Calculated properties

With HSE06, we obtain for silicon-site bismuth (Bi_Si) in sinoite (Si2N2O) (net magnetization 1 μB (q = -2), 0 μB (q = -3), metastable geometry for q = -2) (remark: it has rearranged away from the named sites; one charge is never the lowest (negative U); the same atoms are lower as another defect) a (2-/3-) defect level above the top of the valence band of 5.23 eV and a (2-/3-) defect level below the bottom of the conduction band of 1.37 eV. With PBEsol ΔSCF on r2SCAN+rVV10 geometries, we obtain for a C atom (in C2H5; bonded to 3 H and C; one of 2 alike) of the adsorbed product of the step ZnEt* → Zn* + Et* (earlier: ZnEt2 dissociates at its bond to Et) on uncovered (111) face of platinum (coverage 0.94 × 10¹⁴ cm⁻²) (remark: not checked against measurements; the program warned about the relaxation's electronic state; the product may have lower forms) a C 1s CLS (reference: C bonded to 3 H and C in gas-phase Et2Zn, work function φ of the adsorbate-free surface added) of -0.92 eV. Calculations on a Ga atom (bonded to 4 O; 3.01 Å from the defect) at an O vacancy (charge +2; the missing O was bonded to 3 Ga; nearest metals Ga at 1.5 Å, Ga at 2.0 Å, Ga at 2.8 Å, Ga at 3.0 Å and Ga at 3.4 Å) in amorphous Ga-Zn mixed oxide with a molar Ga-to-Zn ratio of 5:1 with r²SCAN (remark: such values missed their lab check; a learned potential made the glass) yield a nuclear quadrupole coupling constant C_Q of ⁷¹Ga of -22.6 MHz and an EFG asymmetry parameter η of 0.07. With DD-PBE0 on HSE06 geometries, we obtain for a defect pair of tin-site gallium and tin-site gallium (Ga_Sn–Ga_Sn) in rutile SnO2 (charge -1, spin 1/2, about Cs symmetry, nucleus: Ga with 6 O at 1.94 to 2.17 Å, part of the defect, 2.17 Å from the atom with the most spin) (remark: the isotropic part lacks core polarization) an isotropic hyperfine parameter a(⁶⁹Ga) of -35.4 MHz and a dipolar hyperfine coupling T(⁶⁹Ga) (A∥ = A_iso + 2T) of -0.58 MHz. With LAK on r2SCAN geometries, we obtain for an O atom (bonded to 1 In and 3 Zn; 3.32 Å from the defect) at an O vacancy with one H 3.4 Å away (charge -1; as H on metal; the missing O was bonded to 3 In and 1 Zn; the metals nearest to the vacant site are In at 1.7 Å, Zn at 2.0 Å, Zn at 2.2 Å, Zn at 2.7 Å and Zn at 3.0 Å) in amorphous In-Zn mixed oxide with a molar In-to-Zn ratio of 1:3 (remark: such values missed their lab check; a learned potential made the glass; it may ionize in a larger cell; metals trap two of the electrons, and in HSE06 such forms are almost never as stable as charge +1) an electric quadrupole coupling constant C_Q of the O-17 nucleus of 2.86 MHz. Calculations on the reaction Ru(C2H5)Cp(CO)2* → RuCp(CO)2* + C2H5* on Ru(10-15) precovered with 1.8 (Cp) per nm² (supercell area of 1.69 nm²) with RPBE//rev-vdW-DF2 (remark: the barrier may be far too high, as the path may not begin at the reactant's lowest pose) yield a reaction barrier measured from the adsorbed reactant of 1.20 eV and an E_TS relative to the gas-phase reactant of 0.66 eV. With binary-encounter-Bethe (BEB) theory on Hartree-Fock orbitals with an ωB97M-V threshold, we obtain for gaseous ZnCl2(py) (name: dichloro(pyridine)zinc) (remark: this method missed its lab check) a total electron ionization (EI) cross-section maximum of 20.2 Å². Calculations on the band of the Si-O stretch of OH bonded to Si (mixed with the motion of the slab's own bonds; one mode per cell) at the reacting site before the step O-H* + SiMe3(NMe2) → O-SiMe3* + HNMe2 on alpha-cristobalite SiO2(101) with mixed OSiMe3/OH termination (2.4 and 2.4 groups/nm², respectively) (1.6 nm² surface cell) with GGA-PBEsol (remark: one of several forms of this termination) yield a d_avg of the bonds involved in the stretching mode of 1.631 Å. With rev-vdW-DF2, we obtain for an ordered monolayer of the sulfonic acid C18H38O3S (R-SO3H → RSO3* + H*, R = octadecyl, H* on a surface anion) on clean GaN(10-10) surface (3.04 molecules/nm², 1 per cell) (remark: not checked against measurements) a reaction energy per molecule relative to the uncoated surface and gas-phase molecules (negative = favorable) of -5.16 eV and a SAM formation energy per area vs the unfunctionalized surface and gas-phase precursor (favorable when negative) of -15.7 eV/nm². With RPBE at r2SCAN's lattice, we obtain for a defect pair of silicon-site magnesium and silicon-site vanadium in 4H-SiC (P6_3mc, hexagonal) (4H polytype, charge -2, C1 symmetry, local vibrational mode: the highest of 4, mostly of atoms other than the defect's Mg, in a phonon gap) (remark: its lab check passed, but had no case like this) a harm. freq. of 696 cm-1. Calculations on an intact Si-N bond near the Si3N4/Si interface on the (001) face (1.8 Å into the amorphous Si3N4 from interface 1, total charge 0, reaction: among the atoms of Si-N + H2, a step that breaks H-H and forms Si-H, Si-H and N-H) with r²SCAN (remark: one path at one site in one model; a more direct path may be much lower; only H's modes are counted; not checked against measurements) yield a zero-point energy contribution to the forward reaction barrier for hydrogen (¹H) of -0.031 eV, a ZPE correction to the forward barrier (D) of -0.022 eV, a ZPE correction to the reverse activation energy (H) of -0.224 eV, a zero-point vibrational energy correction to the reverse activation barrier, deuterium isotope of -0.158 eV, a reaction ZPE change, products minus reactants, with ¹H of 0.193 eV and a zero-point energy contribution to ΔE of reaction, with deuterium of 0.137 eV. Calculations on a surface Ge atom (bonded to H and 2 Ge, and to In of the adsorbate; 0.2 Å above the adsorbate-free surface's top heavy atom) beside reacted InMe3 (split into C2H6In (on Ge) and CH3 (on Ge)) on dimerized Ge(100) (2×1) with a monolayer of H, one on each dimer atom (coverage 0.78 × 10¹⁴ cm⁻²) with PBEsol ΔSCF on r2SCAN+rVV10 geometries (remark: its lab check passed, but had no case like this; a 3p hole stands in for the 3d one; other products may be lower) yield an E_B(Ge 3d5/2) (adsorbate-free surface E_vac = 0, calibrated to one experimental line) of 33.63 eV and a Ge 3d5/2 binding energy shift relative to the substrate peak of -0.08 eV. Calculations on an O atom (bonded to 2 In, 1 Ga and 1 Zn; 3.51 Å from the defect) at interstitial H (charge -1; as a hydroxyl; nearest metals Zn at 2.5 Å, In at 2.8 Å, In at 3.0 Å, In at 3.1 Å and Zn at 3.2 Å) in amorphous multicomponent oxide with In, Ga and Zn cations in a mole ratio of 2:1:2 with HSE06 on r2SCAN geometries (remark: such values missed their lab check; a learned potential made the glass; metals trap two of the electrons, and in HSE06 such forms are almost never as stable as charge +1) yield an electric quadrupole coupling constant C_Q of the O-17 nucleus of -1.91 MHz. With HSE06 ΔSCF on r2SCAN+rVV10 geometries, we obtain for a C atom (bonded to 2 H, C and Al, and to Zr of the surface) of intact adsorbed AlEt3 on (-111)-oriented monoclinic ZrO2 after surface hydroxylation (4.5 × 10¹⁴ OH/cm² in bridging sites) (coverage 0.75 × 10¹⁴ cm⁻²) (remark: not checked against measurements; a bond of the surface opens) a carbon 1s core-electron binding energy shift (ΔCEBE) from C bonded to 2 H, C and Al in an isolated Al(C₂H₅)₃ molecule of -1.20 eV. Calculations on O on N's site next to Sc on Al's site in wurtzite AlN (P63mc) (charge 0, spin 1/2, about C1 symmetry, nucleus: Al with 4 N at 1.87 to 1.90 Å, 5.31 Å from the atom with the most spin) with r2SCAN on HSE06 geometries yield a quadrupole coupling constant C_Q(²⁷Al) of 2.09 MHz and a ∫(ρ↑ − ρ↓) dV over the atom's Voronoi cell of 0.011 electrons. With r²SCAN, we obtain for a defect pair of hafnium-site yttrium and a vacant oxygen site (Y_Hf–Va_O) in HfSiO4 (I4_1/amd, tetragonal) (q = +1) (remark: such values missed their lab check) a defect-induced change in the 1s binding energy of one oxygen atom 2.1 Å from the center of the defect (initial-state model, relative to the perfect crystal) of 0.25 eV, an oxygen 1s initial-state core-level shift (CLS) in binding energy with respect to the pristine crystal, for the one atom with the lower value among 2 inequivalent types 2.4 Å from the center of the defect of -0.20 eV, an oxygen 1s initial-state chemical shift in binding energy, referenced to the perfect lattice and averaged over the 2 atoms in the higher-valued of 2 distinct sets lying 2.4 Å from the centre of the defect of -0.04 eV, a defect-induced change in the 1s binding energy of one oxygen atom 2.5 Å from the center of the defect (initial-state model, relative to the perfect crystal) of -0.24 eV, a defect-induced change in the 2p binding energy of one silicon atom 3.0 Å from the center of the defect (initial-state model, relative to the perfect crystal) of 0.10 eV and an O 1s BE(defective) − BE(pristine), initial state only, 2-atom mean for the lower-valued of 2 kinds of site at 3.2 Å from the defect centre of -0.08 eV. With PBEsol on HSE06 geometries, we obtain for a defect pair of boron-site magnesium and a vacant nitrogen site (Mg_B–Va_N) in h-BN (at the measured lattice, charge -1, spin 1/2, about Cs symmetry, nucleus: N with 3 B at 1.47 Å and 1 Mg at 2.34 Å, 4.09 Å from the atom with the most spin) an isotropic hyperfine parameter A_iso of ¹⁴N of 3.59 MHz, an axial part b of the ¹⁴N hyperfine interaction (A∥ = a_iso + 2b) of 0.57 MHz, a ¹⁴N quadrupole coupling constant e²qQ/h of 0.18 MHz and a ∫(ρ↑ − ρ↓) dV over the atom's Voronoi cell of 0.011 electrons. With LAK with a full core hole on r2SCAN geometries, we obtain for an O atom (of a hydroxyl; neighbours Ga at 1.88 Å (which has 4 O), In at 2.18 Å (6 O); H at 0.969 Å; 0.97 Å from the defect) at interstitial H (charge +1; as a hydroxyl; nearest metals Ga at 2.4 Å, In at 2.6 Å, Zn at 2.7 Å, Ga at 2.9 Å and Zn at 3.4 Å) in underdense amorphous InGaZnO4 of density 5.24 g/cm³ (remark: such values missed their lab check; a learned potential made the glass) a shift in the O K-edge absorption threshold with respect to the same atom without the defect of 2.27 eV and an O K-edge absorption centroid shift relative to the same atom without the defect of 0.96 eV. With r2SCAN+rVV10, we obtain for initially bare MgO(100), after replacing 2.8 O per nm² by S (1.41 nm² cell) a Q_Bader (mean, before modification) of surface Mg that ends up bonded to 1 added S of 1.74 e, a post-modification mean Bader charge of surface Mg bound to 1 added S of 1.73 e, a starting mean length of the surviving Mg–O back bonds at surface Mg to which 1 added S will be bonded of 2.094 Å and a ⟨d(Mg–O)⟩ of the intact back bonds after modification for surface Mg bonded to 1 of the added S atoms of 2.089 Å. Calculations on SiHI2 adsorbed at 2.9 CH2CHCH2 nm⁻² precoverage on the Ni-terminated δ-Ni2Si(100) surface (axes b<a<c) (supercell area of 1.05 nm²) with rev-vdW-DF2 (remark: the layer rearranges into a higher form than its reference, and a lower one may exist) yield a shortest I-Ni distance (adsorbate I, surface Ni) of 2.58 Å, a shortest Si-Ni distance (adsorbate Si, surface Ni) of 2.26 Å, a shortest Si(adsorbate)–Si(surface) bond length of 2.80 Å, a maximum I–Si bond distance in the adsorbate of 2.81 Å and a Si–H bond length in the adsorbate of 1.48 Å. Calculations on the second transition state for aqueous NH2O⁻ cleaving the Si-Si bond of the Si model cluster SiHF2-SiH3 (3 further explicit waters, etchant at 1 mol/L, associative path; at this point: Si-O forms) with ωB97M-V/SMD//B3LYP-D4 yield a Wiberg bond index of the Si–Si bond to the leaving group of 0.83, an IAO atomic charge at the Si centre of 1.34 e, a leaving-silicon IAO charge of 0.23 e and a Wiberg bond order (WBO) of the forming silicon–oxygen bond of 0.22. With ωB97M-V/SMD//B3LYP-D4, we obtain for the aqueous oxidation of the Si-Si bond of Si(SiH3)F2-SiH3 (a cluster model of silicon) by H2O2 (no further explicit waters, etchant at 1 mol/L, one-step oxidation) (remark: this method missed its lab check) a ΔG of the reactant complex vs. separated reactants (25 °C) of 23.7 kJ/mol and a ΔG of the product complex vs. separated reactants (25 °C) of -536.7 kJ/mol. Calculations on yttrium-site iron (Fe_Y) in cubic Y2O3 (Ia-3, cubic) (charge 0, spin 5/2, on the Y site with 6 O at a mean 2.28 Å, about S6 symmetry, nucleus: Y with 6 O at 2.24 to 2.34 Å, 3.97 Å from the atom with the most spin, mean of 6 alike) with HSE06 (remark: hardly checked against measurements for such a metal; the isotropic part lacks core polarization) yield an isotropic part of the ⁸⁹Y hyperfine tensor of -0.49 MHz and a ⁸⁹Y dipolar hyperfine coupling constant T (A∥ = A_iso + 2T) of -0.11 MHz. With HISS, we obtain for Si on La's site in hexagonal La2O3 (P-3m1) (net spin 0 μB at charge +1 and 1 μB at charge 0) (remark: one charge is never the lowest (negative U); depends on the cell's size) an offset ΔQ of the potential energy curve minima for charge states +1 and 0 of 3.17 amu^½ Å and a largest atomic displacement between the +1 and 0 charge states of 0.17 Å. With PBEsol on r2SCAN geometries, we obtain for substitutional Se on the Ta site at the maximum of the generalized stacking fault energy (GSFE) curve for 1/2[1-11] slip on the (110) plane in Ta (Im-3m, cubic) (remark: not checked against measurements) a segregation energy at the site closest to the fault plane (negative = bound) of -0.564 eV. With r2SCAN on HSE06 geometries, we obtain for hafnium-site tantalum (Ta_Hf) in ordered Hf0.5Zr0.5O2 (Pc, monoclinic) (polar orthorhombic phase, Hf and Zr in alternate (001) planes, charge 0, spin 1/2, about C1 symmetry, nucleus: Zr with 7 O at 2.04 to 2.26 Å, 3.92 Å from the atom with the most spin) a ∫(ρ↑ − ρ↓) dV over the atom's Voronoi cell of 0.012 electrons. Calculations on the elementary step AlI3* → AlI2* + I* on the Al/Ni-terminated NiAl(110) surface precovered by 2.4 acac nm⁻² (1.64 nm² cell, acac: acetylacetonate) with rev-vdW-DF2 (remark: this method missed its lab check on clean surfaces' barriers; it may split as it lands; the saddle has no imaginary mode on a rigid slab; DFT didn't follow the whole path) yield a reaction barrier measured from the adsorbed reactant of 0.05 eV. Calculations on an In atom (with a share of the trapped electrons; neighbours O at 2.08, 2.09 and 2.15 Å; nearest metal In at 2.66 Å; 3.97 Å from the defect) at interstitial H (charge -1; as a hydroxyl; nearest metals Zn at 2.4 Å, Zn at 2.5 Å, In at 2.9 Å, Zn at 3.0 Å and In at 3.1 Å) in amorphous In-Zn mixed oxide with a molar In-to-Zn ratio of 1:2 with r²SCAN (remark: not checked against measurements; a learned potential made the glass; it may ionize in a larger cell; metals trap two of the electrons, and in HSE06 such forms are almost never as stable as charge +1; includes a lasting rearrangement of the glass; without the cell's charged background, about 0.2 eV higher per unit of positive charge; with the core hole its sign may differ) yield an In 1s binding energy shift in the initial-state approximation, relative to the In mean in the pristine film of 0.37 eV and a defect-induced initial-state shift in the In 1s binding energy of the same atom of 0.63 eV. Calculations on an N atom (bonded to 2 C and Hf, and to Si of the surface) of intact adsorbed HfCp(NMe2)3 on pristine (010) facet of Pnma NiSi (smallest lattice constant b) (coverage 0.44 × 10¹⁴ cm⁻²) with RPBE ΔSCF on r2SCAN+rVV10 geometries (remark: not checked against measurements; the thin slab distorts; the surface is metastable, as it has a lower form) yield a core-level N 1s binding-energy shift (relative to N bonded to 2 C and Hf in gaseous HfCp(NMe2)3, a mean over 3 such atoms, after adding the adsorbate-free surface's work function) of 1.28 eV. Calculations on an O atom (in C2H3O2; bonded to C; accepting 2 H bonds from O) of the adsorbed product of the step OH* + AcOH → OAc* + H2O on hydroxylated anatase TiO2(001), with 4.7 terminal OH per nm² (coverage 0.78 per nm²) with r2SCAN ΔSCF on r2SCAN+rVV10 geometries (remark: not checked against measurements; the real surface's full reconstruction is left out; the product may have lower forms) yield an O 1s core-level shift (CLS) from the line of O bound to C in gas-phase AcOH of -0.86 eV, an O 1s binding-energy shift excluding final-state relaxation, relative to O bound to C in gaseous AcOH of 1.09 eV and a screening contribution to the O 1s binding energy shift with respect to O bound to C in gaseous AcOH of -1.95 eV. Calculations on S on O's site next to interstitial Zn in wurtzite ZnO (P63mc) (in its lowest form at each charge) with r²SCAN (remark: not checked against measurements) yield a relaxation volume (charge state +2, electron reservoir at the VBM) of 26.9 Å^3, a relaxation volume for q = +2, E_F at the CBM of 30.2 Å^3, a linear strain dependence of the formation energy under in-plane biaxial tension on (001), defect charge +2, Fermi level pinned at the valence band edge of -270 meV/%, a rate of change of the formation energy with uniaxial-stress tensile strain along [100], q = +2, Fermi energy at the valence band edge, lowest value over orientations of -73 meV/% and an upper limit over orientations of the formation energy vs. tensile strain slope, uniaxial stress along [100], charge +2, Fermi energy at the valence band edge of -68 meV/%. With r2SCAN with a full core hole, we obtain for an O atom (neighbours Ga at 1.81 Å (which has 4 O), Ga at 1.90 Å (3 O), Ga at 2.04 Å (5 O); 2.89 Å from the defect) at an O vacancy (charge 0; the missing O was bonded to 1 In and 2 Ga; nearest metals Ga at 1.3 Å, Ga at 1.6 Å, In at 2.2 Å, In at 3.4 Å and Ga at 3.4 Å) in amorphous multicomponent oxide with In, Ga and Zn cations in a mole ratio of 1:4:1 (broadened by 1 eV, energy scale aligned to the experimental peak of ZnO) (remark: such values missed their lab check; a learned potential made the glass) a leading-edge position of the O K-edge XAS at σ_abs = 0.25 Mb of 532.27 eV, a center of gravity of the O K-edge absorption from 528 to 548 eV of 538.70 eV, an O K-edge XANES peak energy (peak 1 of 3) of 534.4 eV, an O K-edge XAS peak position (peak 2 of 3) of 537.2 eV and an O K-edge XANES peak position (peak 3 of 3) of 539.4 eV.